Simulation summary

| Compound | Case | Method | Remark | Minimum non-bonding separation of adsorbate H from surface F [angstrom] | Largest change in carbon-carbon bond length on adsorption [angstrom] | Maximum change in Pt–C bond length upon adsorption [angstrom] |
|---|---|---|---|---|---|---|
| Pt(MeCp)Me3 adsorbed on fluorinated rutile SnO2(110), with 4.7 terminal F and 4.7 bridging F per nm² | molecularly adsorbed at 0.78 per nm² | r²SCAN+rVV10 | the gap nearly closes, so it's sensitive to the cell and method | 2.31 | -0.031 | 0.028 |